{"formula": "CrMnP", "sg": "Pnma", "xc": "r²SCAN", "Drude plasma energy ħΩ_p [eV]": 1.38, "RMS Fermi velocity [×10⁵ m/s]": 1.53, "electrical resistivity times electron MFP [×10⁻¹⁶ Ω m²]": 43.3, "minimum plasma frequency [eV]": 0.98, "largest principal plasma frequency [eV]": 1.71, "resistivity × MFP along the best axis [×10⁻¹⁶ Ω m²]": 28.1}
{"formula": "YMgZn", "sg": "Pnma", "xc": "r²SCAN", "Drude plasma energy ħΩ_p [eV]": 3.38, "RMS Fermi velocity [×10⁵ m/s]": 4.46, "electrical resistivity times electron MFP [×10⁻¹⁶ Ω m²]": 20.5, "minimum plasma frequency [eV]": 3.32, "largest principal plasma frequency [eV]": 3.45, "resistivity × MFP along the best axis [×10⁻¹⁶ Ω m²]": 19.7}
{"formula": "Cr₅Mn₆Al", "sg": "Cmmm", "xc": "r²SCAN", "Drude plasma energy ħΩ_p [eV]": 3.61, "RMS Fermi velocity [×10⁵ m/s]": 3.43, "electrical resistivity times electron MFP [×10⁻¹⁶ Ω m²]": 14.2, "minimum plasma frequency [eV]": 2.70, "largest principal plasma frequency [eV]": 4.67, "resistivity × MFP along the best axis [×10⁻¹⁶ Ω m²]": 8.62}
{"formula": "Ba₂Zn₅Al₃", "sg": "P-4m2", "xc": "r²SCAN", "Drude plasma energy ħΩ_p [eV]": 4.33, "RMS Fermi velocity [×10⁵ m/s]": 5.37, "electrical resistivity times electron MFP [×10⁻¹⁶ Ω m²]": 15.8, "minimum plasma frequency [eV]": 3.55, "largest principal plasma frequency [eV]": 4.67, "resistivity × MFP along the best axis [×10⁻¹⁶ Ω m²]": 13.2}